Computed values

When a film with its surfaces parallel to the (001) planes of silver tin manganese telluride AgSnMnTe3 (thickness t ≈ 9 Å (ordered-cell indices), S substitution at the outermost Te sites) is calculated with r2SCAN, the electron work function is 5.16 eV. We ran PBEsol on the (0 0 1) facet of Fe-Pt compound Fe2Pt [No. 141] (22.6 Å thick film) and found that its electron work function is 4.96 eV. When the (0001) facet of Y-Co compound Y3Co2 [No. 164] (11.6 Å thick film) is calculated with HSE06, the electron work function is 2.52 eV. We ran HSE06 on a (110) film of LaYRhCu (about 10 Å thick) and found that its electron work function is 2.74 eV. When the (1 0 0) facet of Ti-Zn-Bi compound TiZnBi [No. 139] (12.5 Å thick film) is calculated with r2SCAN, the electron work function is 3.95 eV. We ran PBEsol on the (10-10) facet of Mg-Hf-Sn compound MgHfSn2 [No. 166] (4.8 Å thick film) and found that its electron work function is 4.15 eV. When substitutional Br on the S site (site 6 of 7) in a sheet of Hf5S7Se3 (substitution level 1/14) is calculated with PBEsol (remark: doubtful), the electron work function is 4.99 eV. When the (10-11) facet of Pd-Ag-Sn compound Pd2AgSn4 [No. 166] (7.5 Å thick film) is calculated with r²SCAN+D3(BJ), the electron work function is 4.35 eV. When the (1 1 0) facet of La-Ru-Pd compound La2RuPd [No. 225] (10.1 Å thick film) is calculated with PBEsol, the electron work function is 2.92 eV. We ran SCAN+rVV10 on the (0 0 1) facet of Pt-Cu compound Pt2Cu [No. 139] (11.2 Å thick film) and found that its electron work function is 5.92 eV. When the (1 1 0) facet of Ta-Co compound TaCo [No. 63] (4.2 Å thick film) is calculated with r2SCAN, the electron work function is 4.06 eV. When the (100) surface of Sr2Sc2Bi2S [I4/mmm] (9.7 Å film) is calculated with HISS, the electron work function is 2.88 eV.